DFT results

supported 2-atom Al cluster on hydroxylated m-HfO2(-111) bearing 2.3 terminal and 2.3 bridging OH groups per square nanometre; r2SCAN+rVV10 (remark: this method missed its lab check; reactions weren't searched for, so a lower one may exist); energy of a form that breaks surface bonds, relative to the lowest intact form -0.08 eV